Calculations on TaW2MoCo2 (Fmm2) with DFT-r2SCAN yield an enthalpy of formation of 0.02 eV/atom. With DFT (LDA), we obtain for CsTlZrBr6 (R3) an enthalpy of formation of -1.72 eV/atom.